DFT results

Within r²SCAN+rVV10//rev-vdW-DF2, CN adsorbed on Cu(111) (periodic surface cell of 0.9 square nanometres) is found to have an E$_f$/adsorbate (mean) at 1.1 per nm², gas references CH$_4$, NH$_3$ and H$_2$ of 2.87 eV, an E$_f$/adsorbate (mean) at 4.4 per nm², gas references CH$_4$, NH$_3$ and H$_2$ of 2.96 eV, an E$_f$/adsorbate (mean) at 5.5 per nm², gas references CH$_4$, NH$_3$ and H$_2$ of 2.96 eV, an E$_f$/adsorbate (mean) at 8.9 per nm², gas references CH$_4$, NH$_3$ and H$_2$ of 3.19 eV and an E$_f$/adsorbate (mean) at 10.0 per nm², gas references CH$_4$, NH$_3$ and H$_2$ of 3.37 eV.